Calculated properties

a collision-limit estimate on r2SCAN-D4//PBE0-D3(BJ) predicts that the gas-phase reaction [Be(OH)2]2 → 2 Be(OH)2 (remark: not checked against measurements) has a log10 of an upper bound on the high-pressure rate constant in s⁻¹ (200 °C) of -5.3, a log10 of an upper bound on the high-pressure rate constant in s⁻¹ (300 °C) of -1.0 and a log10 of an upper bound on the high-pressure rate constant in s⁻¹ (400 °C) of 1.9.
a collision-limit estimate on r2SCAN-D4//PBE0-D3(BJ) predicts that the gas-phase reaction [GaBr]2 → 2 GaBr (remark: not checked against measurements) has a log10 of an upper bound on the high-pressure rate constant in s⁻¹ (200 °C) of 9.1, a log10 of an upper bound on the high-pressure rate constant in s⁻¹ (300 °C) of 10.4 and a log10 of an upper bound on the high-pressure rate constant in s⁻¹ (400 °C) of 11.3.
a collision-limit estimate on ωB97M(2)//PBE0-D3(BJ) predicts that the gas-phase reaction Zr(OMe)3(OEt) → Zr(OMe)3 + OEt (remark: not checked against measurements) has a log10 of an upper bound on the high-pressure rate constant in s⁻¹ (200 °C) of -31.8, a log10 of an upper bound on the high-pressure rate constant in s⁻¹ (300 °C) of -22.7 and a log10 of an upper bound on the high-pressure rate constant in s⁻¹ (400 °C) of -16.2.
a collision-limit estimate on ωB97M(2)//PBE0-D3(BJ) gives the gas-phase reaction MoCl3(OH)2 → MoCl3(OH) + OH (remark: not checked against measurements) a log10 of an upper bound on the high-pressure rate constant in s⁻¹ (200 °C) of -13.2, a log10 of an upper bound on the high-pressure rate constant in s⁻¹ (300 °C) of -7.7 and a log10 of an upper bound on the high-pressure rate constant in s⁻¹ (400 °C) of -3.8.
a collision-limit estimate on r2SCAN-D4//PBE0-D3(BJ) gives the gas-phase reaction AlMe2(acac) → AlMe2 + acac (acac: acetylacetonato) (remark: not checked against measurements) a log10 of an upper bound on the high-pressure rate constant in s⁻¹ (200 °C) of -41.1, a log10 of an upper bound on the high-pressure rate constant in s⁻¹ (300 °C) of -30.3 and a log10 of an upper bound on the high-pressure rate constant in s⁻¹ (400 °C) of -22.7.
a collision-limit estimate on PBE0-D3(BJ) predicts that the gas-phase reaction SiH3I → SiH2I + H (remark: not checked against measurements) has a log10 of an upper bound on the high-pressure rate constant in s⁻¹ (200 °C) of -22.0, a log10 of an upper bound on the high-pressure rate constant in s⁻¹ (300 °C) of -15.1 and a log10 of an upper bound on the high-pressure rate constant in s⁻¹ (400 °C) of -10.3.
a collision-limit estimate on ωB97M-V//PBE0-D3(BJ) predicts that the gas-phase reaction Ru(CO)4(PMe3) → Ru(CO)3(PMe3) + CO (remark: not checked against measurements) has a log10 of an upper bound on the high-pressure rate constant in s⁻¹ (200 °C) of 3.4, a log10 of an upper bound on the high-pressure rate constant in s⁻¹ (300 °C) of 6.1 and a log10 of an upper bound on the high-pressure rate constant in s⁻¹ (400 °C) of 8.0.
a collision-limit estimate on PBE0-D3(BJ) predicts that the gas-phase reaction Hf(NMe2)3(hfac) → Hf(NMe2)3 + hfac (hfac: hexafluoroacetylacetonato) (remark: not checked against measurements) has a log10 of an upper bound on the high-pressure rate constant in s⁻¹ (200 °C) of -37.5, a log10 of an upper bound on the high-pressure rate constant in s⁻¹ (300 °C) of -27.2 and a log10 of an upper bound on the high-pressure rate constant in s⁻¹ (400 °C) of -20.0.
a collision-limit estimate on PBE0-D3(BJ) gives the gas-phase reaction AsMe2(CF3) → AsMe2 + CF3 (remark: not checked against measurements) a log10 of an upper bound on the high-pressure rate constant in s⁻¹ (200 °C) of -10.2, a log10 of an upper bound on the high-pressure rate constant in s⁻¹ (300 °C) of -5.1 and a log10 of an upper bound on the high-pressure rate constant in s⁻¹ (400 °C) of -1.6.
a collision-limit estimate on PBE0-D3(BJ) predicts that the gas-phase reaction MnCp(CO)3 → MnCp(CO)2 + CO (remark: not checked against measurements; a ground state's spin is unsure) has a log10 of an upper bound on the high-pressure rate constant in s⁻¹ (200 °C) of -3.4, a log10 of an upper bound on the high-pressure rate constant in s⁻¹ (300 °C) of 0.5 and a log10 of an upper bound on the high-pressure rate constant in s⁻¹ (400 °C) of 3.2.
a collision-limit estimate on ωB97M-V//PBE0-D3(BJ) predicts that the gas-phase reaction SiCl3(acac) → SiCl3 + acac (acac: acetylacetonato) (remark: not checked against measurements) has a log10 of an upper bound on the high-pressure rate constant in s⁻¹ (200 °C) of -24.4, a log10 of an upper bound on the high-pressure rate constant in s⁻¹ (300 °C) of -16.5 and a log10 of an upper bound on the high-pressure rate constant in s⁻¹ (400 °C) of -11.0.
a collision-limit estimate on PBE0-D3(BJ) gives the gas-phase reaction InMe3(SMe2) → InMe3 + Me2S (remark: not checked against measurements) a log10 of an upper bound on the high-pressure rate constant in s⁻¹ (200 °C) of 11.6 and a log10 of an upper bound on the high-pressure rate constant in s⁻¹ (300 °C) of 12.6.
a collision-limit estimate on r2SCAN-D4//PBE0-D3(BJ) predicts that the gas-phase reaction PdF2 → PdF + F (remark: not checked against measurements; spin-orbit coupling is treated only roughly; a ground state's spin is unsure) has a log10 of an upper bound on the high-pressure rate constant in s⁻¹ (200 °C) of -20.0, a log10 of an upper bound on the high-pressure rate constant in s⁻¹ (300 °C) of -13.6 and a log10 of an upper bound on the high-pressure rate constant in s⁻¹ (400 °C) of -9.1.
a collision-limit estimate on ωB97M-V//PBE0-D3(BJ) gives the gas-phase reaction AgCp → Ag + Cp (remark: not checked against measurements) a log10 of an upper bound on the high-pressure rate constant in s⁻¹ (200 °C) of -0.4, a log10 of an upper bound on the high-pressure rate constant in s⁻¹ (300 °C) of 2.5 and a log10 of an upper bound on the high-pressure rate constant in s⁻¹ (400 °C) of 4.6.
a collision-limit estimate on ωB97M-V//PBE0-D3(BJ) gives the gas-phase reaction InCl2(OEt) → InCl(OEt) + Cl (remark: not checked against measurements) a log10 of an upper bound on the high-pressure rate constant in s⁻¹ (200 °C) of -23.5, a log10 of an upper bound on the high-pressure rate constant in s⁻¹ (300 °C) of -16.5 and a log10 of an upper bound on the high-pressure rate constant in s⁻¹ (400 °C) of -11.5.
a collision-limit estimate on CCSD(T)//PBE0-D3(BJ) gives the gas-phase reaction SnMe2 → SnMe + Me (remark: not checked against measurements; spin-orbit coupling is treated only roughly) a log10 of an upper bound on the high-pressure rate constant in s⁻¹ (200 °C) of -8.0, a log10 of an upper bound on the high-pressure rate constant in s⁻¹ (300 °C) of -3.6 and a log10 of an upper bound on the high-pressure rate constant in s⁻¹ (400 °C) of -0.5.
a collision-limit estimate on r2SCAN-D4//PBE0-D3(BJ) gives the gas-phase reaction Ir(triaz)3 → Ir(triaz)2 + triaz (triaz: 1,3-diisopropyltriazenido) (remark: not checked against measurements) a log10 of an upper bound on the high-pressure rate constant in s⁻¹ (200 °C) of -7.1, a log10 of an upper bound on the high-pressure rate constant in s⁻¹ (300 °C) of -1.9 and a log10 of an upper bound on the high-pressure rate constant in s⁻¹ (400 °C) of 1.7.
a collision-limit estimate on ωB97M-V//PBE0-D3(BJ) predicts that the gas-phase reaction [SrI2]2 → 2 SrI2 (remark: not checked against measurements) has a log10 of an upper bound on the high-pressure rate constant in s⁻¹ (200 °C) of -4.6, a log10 of an upper bound on the high-pressure rate constant in s⁻¹ (300 °C) of -0.5 and a log10 of an upper bound on the high-pressure rate constant in s⁻¹ (400 °C) of 2.4.
a collision-limit estimate on ωB97M-V//PBE0-D3(BJ) gives the gas-phase reaction Sr(OEt)2 → Sr(OEt) + OEt (remark: not checked against measurements) a log10 of an upper bound on the high-pressure rate constant in s⁻¹ (200 °C) of -23.9, a log10 of an upper bound on the high-pressure rate constant in s⁻¹ (300 °C) of -16.5 and a log10 of an upper bound on the high-pressure rate constant in s⁻¹ (400 °C) of -11.3.
a collision-limit estimate on r2SCAN-D4//PBE0-D3(BJ) predicts that the gas-phase reaction AlCl2(OEt) → AlCl(OEt) + Cl (remark: not checked against measurements) has a log10 of an upper bound on the high-pressure rate constant in s⁻¹ (200 °C) of -36.1, a log10 of an upper bound on the high-pressure rate constant in s⁻¹ (300 °C) of -26.8 and a log10 of an upper bound on the high-pressure rate constant in s⁻¹ (400 °C) of -20.3.
a collision-limit estimate on ωB97M-V//PBE0-D3(BJ) gives the gas-phase reaction HfF2Cl2 → HfF2Cl + Cl (remark: not checked against measurements) a log10 of an upper bound on the high-pressure rate constant in s⁻¹ (200 °C) of -39.2, a log10 of an upper bound on the high-pressure rate constant in s⁻¹ (300 °C) of -29.4 and a log10 of an upper bound on the high-pressure rate constant in s⁻¹ (400 °C) of -22.6.
a collision-limit estimate on ωB97M(2)//PBE0-D3(BJ) predicts that the gas-phase reaction TiCp(OEt)3 → TiCp(OEt)2 + OEt (remark: not checked against measurements) has a log10 of an upper bound on the high-pressure rate constant in s⁻¹ (200 °C) of -18.8, a log10 of an upper bound on the high-pressure rate constant in s⁻¹ (300 °C) of -11.9 and a log10 of an upper bound on the high-pressure rate constant in s⁻¹ (400 °C) of -7.0.
a collision-limit estimate on ωB97M-V//PBE0-D3(BJ) gives the gas-phase reaction Ga(iPr-amd) → Ga + iPr-amd (iPr-amd: N,N'-diisopropylacetamidinato) (remark: not checked against measurements) a log10 of an upper bound on the high-pressure rate constant in s⁻¹ (200 °C) of -22.5, a log10 of an upper bound on the high-pressure rate constant in s⁻¹ (300 °C) of -15.7 and a log10 of an upper bound on the high-pressure rate constant in s⁻¹ (400 °C) of -10.8.
a collision-limit estimate on ωB97M-V//PBE0-D3(BJ) predicts that the gas-phase reaction Ir(OAc)3 → Ir(OAc)2 + OAc (remark: not checked against measurements) has a log10 of an upper bound on the high-pressure rate constant in s⁻¹ (200 °C) of -16.0, a log10 of an upper bound on the high-pressure rate constant in s⁻¹ (300 °C) of -9.7 and a log10 of an upper bound on the high-pressure rate constant in s⁻¹ (400 °C) of -5.3.
a collision-limit estimate on ωB97M-V//PBE0-D3(BJ) gives the gas-phase reaction NbBr4 → NbBr3 + Br (remark: not checked against measurements) a log10 of an upper bound on the high-pressure rate constant in s⁻¹ (200 °C) of -18.0, a log10 of an upper bound on the high-pressure rate constant in s⁻¹ (300 °C) of -11.8 and a log10 of an upper bound on the high-pressure rate constant in s⁻¹ (400 °C) of -7.4.
a collision-limit estimate on ωB97M(2)//PBE0-D3(BJ) gives the gas-phase reaction Ta(tBu)Cl4 → TaCl4 + tBu (remark: not checked against measurements) a log10 of an upper bound on the high-pressure rate constant in s⁻¹ (200 °C) of -1.3, a log10 of an upper bound on the high-pressure rate constant in s⁻¹ (300 °C) of 2.4 and a log10 of an upper bound on the high-pressure rate constant in s⁻¹ (400 °C) of 4.9.
a collision-limit estimate on CCSD(T)//PBE0-D3(BJ) gives the gas-phase reaction ZnCl(SMe) → ZnCl + SMe (remark: not checked against measurements) a log10 of an upper bound on the high-pressure rate constant in s⁻¹ (200 °C) of -18.5, a log10 of an upper bound on the high-pressure rate constant in s⁻¹ (300 °C) of -12.2 and a log10 of an upper bound on the high-pressure rate constant in s⁻¹ (400 °C) of -7.8.
a collision-limit estimate on CCSD(T)//PBE0-D3(BJ) predicts that the gas-phase reaction LaPhCl2 → LaCl2 + Ph (remark: not checked against measurements) has a log10 of an upper bound on the high-pressure rate constant in s⁻¹ (200 °C) of -18.0, a log10 of an upper bound on the high-pressure rate constant in s⁻¹ (300 °C) of -11.6 and a log10 of an upper bound on the high-pressure rate constant in s⁻¹ (400 °C) of -7.1.
a collision-limit estimate on CCSD(T)//PBE0-D3(BJ) gives the gas-phase reaction ScCl2(SH) → ScCl2 + SH (remark: not checked against measurements) a log10 of an upper bound on the high-pressure rate constant in s⁻¹ (200 °C) of -25.2, a log10 of an upper bound on the high-pressure rate constant in s⁻¹ (300 °C) of -17.8 and a log10 of an upper bound on the high-pressure rate constant in s⁻¹ (400 °C) of -12.6.
a collision-limit estimate on r2SCAN-D4//PBE0-D3(BJ) predicts that the gas-phase reaction Sn(dmp)2 → Sn(dmp) + dmp (dmp: 3-dimethylaminopropyl) (remark: not checked against measurements) has a log10 of an upper bound on the high-pressure rate constant in s⁻¹ (200 °C) of -4.9, a log10 of an upper bound on the high-pressure rate constant in s⁻¹ (300 °C) of -0.3 and a log10 of an upper bound on the high-pressure rate constant in s⁻¹ (400 °C) of 3.0.
a collision-limit estimate on CCSD(T)//PBE0-D3(BJ) predicts that the gas-phase reaction SiCl3 → SiCl2 + Cl (remark: not checked against measurements) has a log10 of an upper bound on the high-pressure rate constant in s⁻¹ (200 °C) of -13.0, a log10 of an upper bound on the high-pressure rate constant in s⁻¹ (300 °C) of -7.9 and a log10 of an upper bound on the high-pressure rate constant in s⁻¹ (400 °C) of -4.3.
a collision-limit estimate on ωB97M(2)//PBE0-D3(BJ) predicts that the gas-phase reaction Ir(acac)(chd) → Ir(acac) + chd (acac: acetylacetonato, chd: 1,3-cyclohexadiene) (remark: not checked against measurements) has a log10 of an upper bound on the high-pressure rate constant in s⁻¹ (200 °C) of -28.1, a log10 of an upper bound on the high-pressure rate constant in s⁻¹ (300 °C) of -19.7 and a log10 of an upper bound on the high-pressure rate constant in s⁻¹ (400 °C) of -13.8.